Computed values

When intermetallic V₂Ir₅Pd in Amm2 is calculated with r2SCAN meta-GGA, the plasma frequency is 3.89 eV, the rms Fermi velocity is 3.96 ×10⁵ m/s, the resistivity times mean free path is 14.5 ×10⁻¹⁶ Ω m², the lowest plasma frequency is 3.68 eV, the highest plasma frequency is 4.02 eV and the resistivity times mean free path along best axis is 13.6 ×10⁻¹⁶ Ω m².